1. HfF4(-111), ligand transfer F* + SiCl2(CH3)2 → Cl* + SiFCl(CH3)2, which hands Cl to a top Hf atom (originally bonded to 6 F), 1.78 nm² cell: RPBE//r2SCAN+rVV10 (remark: not checked against measurements) ΔE of the deepest bound state found vs. the separated reactants 0.12 eV, energy change from the most tightly bound state found to the separated products -0.22 eV
2. five-coordinate site of ScF₃(100), ligand transfer F* + TiCl4 → Cl* + TiFCl3, which hands Cl to a top Sc atom (originally bonded to 5 F), 1.62 nm² supercell: HSE06-D3(BJ)//r2SCAN+rVV10 (remark: not checked against measurements) ΔE of the deepest bound state found vs. the separated reactants -1.80 eV, energy change from the most tightly bound state found to the separated products 1.70 eV
3. fluorine-passivated wurtzite ZnO(10-10) with 11.9 fluorine atoms per nm², ligand transfer F* + CH3COCl → Cl* + CH3COF, which hands Cl to a top Zn atom (originally bonded to 4 F and 1 O), 1.34 nm² supercell: ωB97M-V//r2SCAN+rVV10 (remark: not checked against measurements; the surface is metastable, as it has a lower form) ΔE of the deepest bound state found vs. the separated reactants -1.50 eV, energy change from the most tightly bound state found to the separated products 0.74 eV
4. β-ZrF₄(100) surface, ligand transfer F* + TiBr4 → Br* + TiFBr3, which hands Br to a top Zr atom (originally bonded to 6 F), 1.54 nm² supercell: rev-vdW-DF2//r2SCAN+rVV10 (remark: not checked against measurements) ΔE of the deepest bound state found vs. the separated reactants -0.56 eV, energy change from the most tightly bound state found to the separated products 0.66 eV